First-principles data

DFT (r2SCAN) gives Mg3HgSSe3 in Pm (remark: doubtful: it includes the strain energy of another functional's geometry) a formation energy from the elements of -1.2 eV per atom.
r2SCAN-L gives an isolated sheet of HfTiSe2Te2 in Cm (1 ML) (remark: doubtful: it includes the strain energy of another functional's geometry) a formation energy from the elements of -1.1 eV per atom.
r2SCAN+D3(BJ) gives a sheet of Hf2SnS5Se in Cm (1 layer) a formation energy from the elements of -1.3 eV per atom.
r2SCAN+D3(BJ) gives TiPt3S3TeSe4 in Cm a formation energy from the elements of -0.7 eV per atom.
DFT (r2SCAN) predicts that YPdGe2 in Cmcm has a formation energy from the elements of -0.8 eV per atom.
MS-PBEl gives WNi3Zn2 in P4/mmm (remark: doubtful: it includes the strain energy of another functional's geometry) a formation energy from the elements of -0.1 eV per atom.
DFT (r2SCAN) gives Sr2Zn3 in Cmce a formation energy from the elements of -0.2 eV per atom.
PET-OMAD-S (machine-learned potential) gives Sb4In2SeS7Cl2 in P1 a formation energy from the elements of -0.5 eV per atom.
DFT (r2SCAN) gives HfPt3S8 in C2/m (remark: doubtful: it includes the strain energy of another functional's geometry) a formation energy from the elements of -0.7 eV per atom.
DFT (r2SCAN) gives Pb2TeS in Pmmm a formation energy from the elements of -0.6 eV per atom.
hybrid DFT (HSE06) gives TaAu5 in C2/m (remark: doubtful: it includes the strain energy of another functional's geometry) a formation energy from the elements of 0.0 eV per atom.
rev-vdW-DF2 gives HfSn2S2Se4 in C2/m (remark: doubtful: it includes the strain energy of another functional's geometry) a formation energy from the elements of -0.7 eV per atom.
DFT (r2SCAN) gives In2Ga2AsSb3 in Amm2 a formation energy from the elements of -0.2 eV per atom.
PET-MAD-S 1.6 (machine-learned potential) predicts that Sc2NbB6 in P6/mmm has a formation energy from the elements of -1.0 eV per atom.
AM05 predicts that SrCdNi6O8 in Pm-3 (remark: doubtful: it includes the strain energy of another functional's geometry) has a formation energy from the elements of -1.1 eV per atom.
rev-vdW-DF2 predicts that Mg2Ir2Si in P4/mbm (remark: doubtful: it includes the strain energy of another functional's geometry) has a formation energy from the elements of -0.5 eV per atom.
DFT-PBEsol predicts that Y5CuGa4 in P4/mmm has a formation energy from the elements of -0.6 eV per atom.
DFT (r2SCAN) predicts that Ag4CuAuN2Te8 in P-4 has a formation energy from the elements of 0.3 eV per atom.
hybrid DFT (HSE06) predicts that CsVSSe2 in P-1 (remark: doubtful: the cell's symmetry or starting geometry may have kept it from a lower structure) has a formation energy from the elements of -1.1 eV per atom.
DFT (LDA) predicts that VNi12Ga3 in P4/mmm (remark: doubtful: it includes the strain energy of another functional's geometry) has a formation energy from the elements of -0.3 eV per atom.
DFT-PBEsol gives TiMoCo6Al4 in I4/mmm a formation energy from the elements of -0.5 eV per atom.
DFT (r2SCAN) gives Ru2OsP12 in P1 a formation energy from the elements of -0.5 eV per atom.
DFT-PBEsol gives MgPb2SSe2 in P3m1 a formation energy from the elements of -0.8 eV per atom.
In experiments on SiO2 (α-quartz, P3121), the formation enthalpy is -217 kcal/mol (298 K). r2SCAN+D3(BJ) predicts that SiO2 in P2_12_12_1 (remark: doubtful: it includes the strain energy of another functional's geometry) has a formation energy from the elements of -3.1 eV per atom.